Q: What does r²SCAN give for C1 N7 Ti8 (Fm$\bar{3}$m, #225)?
A: The vibrational free energy F$_{vib}$ at T = 50 K is 75 meV/atom, the vibrational free energy F$_{vib}$ at T = 100 K is 75 meV/atom, the vibrational free energy F$_{vib}$ at T = 200 K is 70 meV/atom, the vibrational free energy F$_{vib}$ at T = 298 K is 58 meV/atom, the vibrational free energy F$_{vib}$ at T = 600 K is -12 meV/atom and the vibrational free energy F$_{vib}$ at T = 1000 K is -160 meV/atom.

Task: estimate the r²SCAN result for Fe1 Ni5 (Cmmm, #65).
Answer: vibrational free energy F$_{vib}$ at T = 50 K 39 meV/atom, vibrational free energy F$_{vib}$ at T = 100 K 38 meV/atom, vibrational free energy F$_{vib}$ at T = 200 K 25 meV/atom, vibrational free energy F$_{vib}$ at T = 298 K 2 meV/atom, vibrational free energy F$_{vib}$ at T = 600 K -109 meV/atom and vibrational free energy F$_{vib}$ at T = 1000 K -316 meV/atom

Q: What does r²SCAN give for Ba6 Ce1 O8 (Fm$\bar{3}$m, #225)?
A: The vibrational free energy F$_{vib}$ at T = 50 K is 35 meV/atom, the vibrational free energy F$_{vib}$ at T = 100 K is 31 meV/atom, the vibrational free energy F$_{vib}$ at T = 200 K is 12 meV/atom, the vibrational free energy F$_{vib}$ at T = 298 K is -17 meV/atom, the vibrational free energy F$_{vib}$ at T = 600 K is -149 meV/atom and the vibrational free energy F$_{vib}$ at T = 1000 K is -383 meV/atom.

Q: What does r2SCAN+U give for Mn2GeO4 (Pnma)?
A: The vibrational free energy F$_{vib}$ at T = 50 K is 64 meV/atom, the vibrational free energy F$_{vib}$ at T = 100 K is 62 meV/atom, the vibrational free energy F$_{vib}$ at T = 200 K is 52 meV/atom, the vibrational free energy F$_{vib}$ at T = 298 K is 35 meV/atom, the vibrational free energy F$_{vib}$ at T = 600 K is -56 meV/atom and the vibrational free energy F$_{vib}$ at T = 1000 K is -231 meV/atom.

Task: estimate the r2SCAN+rVV10 result for α-Hg2MoO4 (C2/c).
Answer: vibrational free energy F$_{vib}$ at T = 50 K 56 meV/atom, vibrational free energy F$_{vib}$ at T = 100 K 52 meV/atom, vibrational free energy F$_{vib}$ at T = 200 K 34 meV/atom, vibrational free energy F$_{vib}$ at T = 298 K 9 meV/atom, vibrational free energy F$_{vib}$ at T = 600 K -107 meV/atom and vibrational free energy F$_{vib}$ at T = 1000 K -316 meV/atom

Task: estimate the r²SCAN result for Al1 Ga1 S4 Zn1 (I$\bar{4}$, #82).
Answer: vibrational free energy F$_{vib}$ at T = 50 K 46 meV/atom, vibrational free energy F$_{vib}$ at T = 100 K 43 meV/atom, vibrational free energy F$_{vib}$ at T = 200 K 30 meV/atom, vibrational free energy F$_{vib}$ at T = 298 K 7 meV/atom, vibrational free energy F$_{vib}$ at T = 600 K -103 meV/atom and vibrational free energy F$_{vib}$ at T = 1000 K -306 meV/atom

Q: What does r²SCAN give for La2 O6 W1 (P2$_{1}$2$_{1}$2$_{1}$, #19)?
A: The vibrational free energy F$_{vib}$ at T = 50 K is 60 meV/atom, the vibrational free energy F$_{vib}$ at T = 100 K is 58 meV/atom, the vibrational free energy F$_{vib}$ at T = 200 K is 46 meV/atom, the vibrational free energy F$_{vib}$ at T = 298 K is 27 meV/atom, the vibrational free energy F$_{vib}$ at T = 600 K is -70 meV/atom and the vibrational free energy F$_{vib}$ at T = 1000 K is -255 meV/atom.

Task: estimate the r2SCAN+rVV10 result for Mg3 S1 Se2 (Cc, #9).
Answer: vibrational free energy F$_{vib}$ at T = 50 K 39 meV/atom, vibrational free energy F$_{vib}$ at T = 100 K 36 meV/atom, vibrational free energy F$_{vib}$ at T = 200 K 19 meV/atom, vibrational free energy F$_{vib}$ at T = 298 K -7 meV/atom, vibrational free energy F$_{vib}$ at T = 600 K -128 meV/atom and vibrational free energy F$_{vib}$ at T = 1000 K -348 meV/atom

Task: estimate the r²SCAN result for CaMg2Rh (Pnma).
Answer: vibrational free energy F$_{vib}$ at T = 50 K 32 meV/atom, vibrational free energy F$_{vib}$ at T = 100 K 28 meV/atom, vibrational free energy F$_{vib}$ at T = 200 K 10 meV/atom, vibrational free energy F$_{vib}$ at T = 298 K -19 meV/atom, vibrational free energy F$_{vib}$ at T = 600 K -151 meV/atom and vibrational free energy F$_{vib}$ at T = 1000 K -385 meV/atom

Q: What does r²SCAN give for Al3 B1 C3 (P6$_{3}$cm, #185)?
A: The vibrational free energy F$_{vib}$ at T = 50 K is 102 meV/atom, the vibrational free energy F$_{vib}$ at T = 100 K is 101 meV/atom, the vibrational free energy F$_{vib}$ at T = 200 K is 97 meV/atom, the vibrational free energy F$_{vib}$ at T = 298 K is 89 meV/atom, the vibrational free energy F$_{vib}$ at T = 600 K is 32 meV/atom and the vibrational free energy F$_{vib}$ at T = 1000 K is -93 meV/atom.

Q: What does r²SCAN give for Ca3Al2N4 (Pnna)?
A: The vibrational free energy F$_{vib}$ at T = 50 K is 70 meV/atom, the vibrational free energy F$_{vib}$ at T = 100 K is 69 meV/atom, the vibrational free energy F$_{vib}$ at T = 200 K is 61 meV/atom, the vibrational free energy F$_{vib}$ at T = 298 K is 47 meV/atom, the vibrational free energy F$_{vib}$ at T = 600 K is -34 meV/atom and the vibrational free energy F$_{vib}$ at T = 1000 K is -196 meV/atom.

Q: What does r²SCAN give for H5 Mn1 Rb3 (I4/mcm, #140)?
A: The vibrational free energy F$_{vib}$ at T = 50 K is 80 meV/atom, the vibrational free energy F$_{vib}$ at T = 100 K is 75 meV/atom, the vibrational free energy F$_{vib}$ at T = 200 K is 57 meV/atom, the vibrational free energy F$_{vib}$ at T = 298 K is 32 meV/atom, the vibrational free energy F$_{vib}$ at T = 600 K is -78 meV/atom and the vibrational free energy F$_{vib}$ at T = 1000 K is -276 meV/atom.

Task: estimate the r2SCAN+rVV10 result for Ca1 Se3 Sn1 (R$\bar{3}$, #148).
Answer: vibrational free energy F$_{vib}$ at T = 50 K 25 meV/atom, vibrational free energy F$_{vib}$ at T = 100 K 20 meV/atom, vibrational free energy F$_{vib}$ at T = 200 K -4 meV/atom, vibrational free energy F$_{vib}$ at T = 298 K -38 meV/atom, vibrational free energy F$_{vib}$ at T = 600 K -188 meV/atom and vibrational free energy F$_{vib}$ at T = 1000 K -447 meV/atom

Q: What does r²SCAN give for Ca5 Ga3 (I4/mcm, #140)?
A: The vibrational free energy F$_{vib}$ at T = 50 K is 23 meV/atom, the vibrational free energy F$_{vib}$ at T = 100 K is 17 meV/atom, the vibrational free energy F$_{vib}$ at T = 200 K is -7 meV/atom, the vibrational free energy F$_{vib}$ at T = 298 K is -42 meV/atom, the vibrational free energy F$_{vib}$ at T = 600 K is -196 meV/atom and the vibrational free energy F$_{vib}$ at T = 1000 K is -459 meV/atom.

Task: estimate the r²SCAN result for NiAs-type IrSn.
Answer: vibrational free energy F$_{vib}$ at T = 50 K 23 meV/atom, vibrational free energy F$_{vib}$ at T = 100 K 17 meV/atom, vibrational free energy F$_{vib}$ at T = 200 K -7 meV/atom, vibrational free energy F$_{vib}$ at T = 298 K -43 meV/atom, vibrational free energy F$_{vib}$ at T = 600 K -197 meV/atom and vibrational free energy F$_{vib}$ at T = 1000 K -461 meV/atom

Q: What does r²SCAN give for Ag2 Ba1 S3 Se1 V1 (P1, #1)?
A: The vibrational free energy F$_{vib}$ at T = 50 K is 27 meV/atom, the vibrational free energy F$_{vib}$ at T = 100 K is 21 meV/atom, the vibrational free energy F$_{vib}$ at T = 200 K is -5 meV/atom, the vibrational free energy F$_{vib}$ at T = 298 K is -42 meV/atom, the vibrational free energy F$_{vib}$ at T = 600 K is -197 meV/atom and the vibrational free energy F$_{vib}$ at T = 1000 K is -462 meV/atom.

Task: estimate the r²SCAN result for C1 Si1 Ta3 (Cmcm, #63).
Answer: vibrational free energy F$_{vib}$ at T = 50 K 53 meV/atom, vibrational free energy F$_{vib}$ at T = 100 K 50 meV/atom, vibrational free energy F$_{vib}$ at T = 200 K 37 meV/atom, vibrational free energy F$_{vib}$ at T = 298 K 15 meV/atom, vibrational free energy F$_{vib}$ at T = 600 K -91 meV/atom and vibrational free energy F$_{vib}$ at T = 1000 K -289 meV/atom

Q: What does r2SCAN+rVV10 give for skippenite (Bi$_{2}$TeSe$_{2}$)?
A: The vibrational free energy F$_{vib}$ at T = 50 K is 16 meV/atom, the vibrational free energy F$_{vib}$ at T = 100 K is 7 meV/atom, the vibrational free energy F$_{vib}$ at T = 200 K is -25 meV/atom, the vibrational free energy F$_{vib}$ at T = 298 K is -69 meV/atom, the vibrational free energy F$_{vib}$ at T = 600 K is -249 meV/atom and the vibrational free energy F$_{vib}$ at T = 1000 K is -547 meV/atom.

Task: estimate the r²SCAN result for thiospinel Ni2CoS4 (Fd-3m).
Answer: vibrational free energy F$_{vib}$ at T = 50 K 46 meV/atom, vibrational free energy F$_{vib}$ at T = 100 K 44 meV/atom, vibrational free energy F$_{vib}$ at T = 200 K 33 meV/atom, vibrational free energy F$_{vib}$ at T = 298 K 13 meV/atom, vibrational free energy F$_{vib}$ at T = 600 K -91 meV/atom and vibrational free energy F$_{vib}$ at T = 1000 K -286 meV/atom

Q: What does r2SCAN+U give for NiRhBO5 (P-1)?
A: The vibrational free energy F$_{vib}$ at T = 50 K is 87 meV/atom, the vibrational free energy F$_{vib}$ at T = 100 K is 86 meV/atom, the vibrational free energy F$_{vib}$ at T = 200 K is 80 meV/atom, the vibrational free energy F$_{vib}$ at T = 298 K is 69 meV/atom, the vibrational free energy F$_{vib}$ at T = 600 K is 3 meV/atom and the vibrational free energy F$_{vib}$ at T = 1000 K is -138 meV/atom.

Task: estimate the r²SCAN result for As2 Ca2 Mn1 (Cmc2$_{1}$, #36).
Answer: vibrational free energy F$_{vib}$ at T = 50 K 29 meV/atom, vibrational free energy F$_{vib}$ at T = 100 K 25 meV/atom, vibrational free energy F$_{vib}$ at T = 200 K 6 meV/atom, vibrational free energy F$_{vib}$ at T = 298 K -24 meV/atom, vibrational free energy F$_{vib}$ at T = 600 K -161 meV/atom and vibrational free energy F$_{vib}$ at T = 1000 K -401 meV/atom

Q: What does r²SCAN give for Al7 N8 Y1 (Cm, #8)?
A: The vibrational free energy F$_{vib}$ at T = 50 K is 91 meV/atom, the vibrational free energy F$_{vib}$ at T = 100 K is 90 meV/atom, the vibrational free energy F$_{vib}$ at T = 200 K is 86 meV/atom, the vibrational free energy F$_{vib}$ at T = 298 K is 77 meV/atom, the vibrational free energy F$_{vib}$ at T = 600 K is 18 meV/atom and the vibrational free energy F$_{vib}$ at T = 1000 K is -113 meV/atom.

Task: estimate the r2SCAN+rVV10 result for hafnium nitride bromide (Pmmn, #59).
Answer: vibrational free energy F$_{vib}$ at T = 50 K 51 meV/atom, vibrational free energy F$_{vib}$ at T = 100 K 47 meV/atom, vibrational free energy F$_{vib}$ at T = 200 K 30 meV/atom, vibrational free energy F$_{vib}$ at T = 298 K 4 meV/atom, vibrational free energy F$_{vib}$ at T = 600 K -113 meV/atom and vibrational free energy F$_{vib}$ at T = 1000 K -326 meV/atom

Q: What does r²SCAN give for sulvanite Cu$_{3}$VS$_{4}$?
A: The vibrational free energy F$_{vib}$ at T = 50 K is 43 meV/atom, the vibrational free energy F$_{vib}$ at T = 100 K is 41 meV/atom, the vibrational free energy F$_{vib}$ at T = 200 K is 26 meV/atom, the vibrational free energy F$_{vib}$ at T = 298 K is 2 meV/atom, the vibrational free energy F$_{vib}$ at T = 600 K is -112 meV/atom and the vibrational free energy F$_{vib}$ at T = 1000 K is -322 meV/atom.